First-principles data

InGaZnO<sub>4</sub> in the amorphous phase, O atom (bonded to 2 In and 1 Ga at 1.83 to 2.06 Å), no defects, quench #5 by HSE06 on r2SCAN geometries (remark: such values missed their lab check; a learned potential made the glass) => ¹⁷O QCC (C_Q) 5.69 MHz